{"formula": "WTiO4", "sg": "Imm2", "xc": "r2SCAN", "remark": "without LO-TO splitting", "maximum zone-center phonon frequency (no LO-TO splitting) [cm^-1]": 834}